Computed values

formula	symmetry	case	theory	remark	WF [eV]	experiment
Ti$_{2}$C (dititanium carbide)	-	(100) surface slab, thickness ~10 Å, Ta replacing the outermost Ti atoms	GGA-PBEsol	-	3.57	-
Sr-Pd-Au-In compound Sr$_{2}$PdAuIn$_{4}$	Amm2	(0 1 0) slab, film thickness 6.8 Å	r²SCAN	-	3.38	-
Nb-Au-Ag compound NbAu$_{2}$Ag	P4/mmm	(1 1 0) slab, film thickness 8.1 Å	DFT-LDA	-	4.69	-
zirconium tungsten germanide Zr$_{2}$WGe$_{2}$	P4/mbm	(1 0 0) slab, film thickness 10.2 Å	BLYP	-	3.63	-
Fe-Au-Zn compound FeAuZn	P4/nmm	(0 0 1) slab, film thickness 9.5 Å	HSE12s	-	4.38	-
W-Ru compound WRu$_{3}$	I4/mmm	(1 0 0) slab, film thickness 9.5 Å	optB86b-vdW	-	4.89	-
Sb$_{2}$Te$_{3}$ (antimony telluride)	Fdd2	(1 0 0) slab, film thickness 9.9 Å	GGA-PBEsol	-	4.48	Sb2Te3 (R-3m): work function = 4.45 eV (bulk material)
calcium copper silicide Ca$_{2}$Cu$_{2}$Si	C2/c	(0 1 0) slab, film thickness 11.0 Å	r²SCAN	-	3.16	-
La5SnTe4	I4/m	(100) surface, 10.2 Å film	HSE	-	2.80	-
SrMgAu5	I-4m2	(100) surface, 10.7 Å film	r²SCAN	-	4.36	-
Pt-Au-Sn compound PtAuSn$_{4}$	P4/mmm	(1 0 1) slab, film thickness 11.4 Å	AM05	-	3.92	-
Mg3Y2	P4/mmm	(110) surface, 5.3 Å film	GGA-PBEsol	-	3.54	-
lanthanum gallium telluride La$_{2}$GaTe	Cmcm	(0 0 1) slab, film thickness 8.7 Å	GGA-PBEsol	-	2.96	-
Nb3V3Pt2	R32	(10-10) surface, 4.0 Å film	vdW-DF	-	3.41	-
Ru-Sn compound RuSn$_{4}$	Ccce	(0 1 0) slab, film thickness 11.8 Å	r2SCAN+rVV10	-	4.06	-
Zn-In-Ga compound ZnInGa	-	(001) surface slab, ~12 Å thick, indexed on the ordered crystal's axes	HSE	-	4.05	-
Au2Sn2Sb	Cmc21	(010) surface, 18.8 Å film	HSE12s	-	4.43	-
Sc$_{3}$BC$_{3}$	P4/mmm	(1 1 0) slab, film thickness 4.7 Å	DFT-LDA	-	3.92	-
Cu-Al compound Cu$_{3}$Al$_{5}$	C2/m	(1 0 0) slab, film thickness 13.9 Å	GGA-PBEsol	-	4.49	-
Ta-Nb compound Ta$_{7}$Nb	I4/mmm	(1 0 0) slab, film thickness 4.6 Å	GGA-PBEsol	-	4.65	-
Sc-Rh-In-Ga compound Sc$_{4}$RhInGa$_{2}$	R$\bar{3}$m	(11$\bar{2}$0) slab, film thickness 7.1 Å	r2SCAN+rVV10+SOC	-	4.07	-
Mg-Pd-Al compound MgPd$_{5}$Al$_{4}$	P4/mmm	(1 1 0) slab, film thickness 6.4 Å	GGA-PBEsol	-	4.65	-
zirconium iridium silicide ZrIr$_{2}$Si	-	(001) surface slab, ~10 Å thick, indexed on the ordered crystal's axes	HSE	-	4.40	-
yttrium scandium germanide YScGe$_{2}$	Pmc2$_{1}$	(0 1 0) slab, film thickness 11.1 Å	r²SCAN	-	3.49	-
Ru-Cu-Al compound Ru$_{3}$CuAl$_{2}$	P$\bar{3}$m1	(11$\bar{2}$0) slab, film thickness 6.3 Å	GGA-PBEsol	-	4.90	-
Ni-Cu-Al compound Ni$_{3}$CuAl$_{2}$	Cmmm	(1 0 0) slab, film thickness 6.9 Å	HSE12s	doubtful: the k-mesh, or the interpolation on it, may be too coarse	4.40	-
Hf-Nb-Mn compound HfNbMn$_{2}$	P4/mmm	(1 1 0) slab, film thickness 4.3 Å	HSE	doubtful	4.30	-
Zr-Pt-Ga compound ZrPtGa$_{2}$	Pnma	(0 0 1) slab, film thickness 19.7 Å	r2SCAN+SOC	-	4.04	-
manganese iron boride MnFeB$_{2}$	Amm2	(0 1 0) slab, film thickness 8.7 Å	r²SCAN	-	4.27	-
PtSn4-type Sn$_{4}$Ir	-	(0 1 0) slab, film thickness 5.7 Å	r²SCAN	-	4.26	-
cesium silver bismuth chloride CsAgBiCl$_{6}$	C2	(1 0 0) slab, film thickness 3.6 Å	GGA-PBEsol	doubtful: the cells may differ in a second way, such as a distortion that only some of them made, so their differences needn't come from the stated change	5.88	-
Hf-Cu compound HfCu$_{2}$	P6/mmm	(10$\bar{1}$1) slab, film thickness 20.1 Å	r²SCAN	-	4.21	-